1. monoclinic Au₄InSc (C2/m): r2SCAN atomic volume 18.7 Å^3/atom
2. rock-salt MgSe (Fm-3m): HSE06 atomic volume 20.4 Å^3/atom
3. cubic AlW₃ (Pm3̄n): r2SCAN atomic volume 15.4 Å^3/atom
4. tetragonal Bi₂CdSi (I4̄2d): r²SCAN+rVV10 atomic volume 33.1 Å^3/atom